{"compound": "monoclinic ordered WS1.75Te0.25", "space_group": "#8", "method": "vdW-DF2", "hole effective mass (harmonic mean over directions) [m_0]": 0.749}
{"compound": "alpha-Ge3N4", "method": "PBE+D3(BJ)", "remark": "doubtful", "hole effective mass (harmonic mean over directions) [m_0]": 1.384}